First-principles data

Within r²SCAN, tetragonal InCoSc₂ (P4/mmm, tetragonal) is found to have a calculated Eg of 0.0 eV.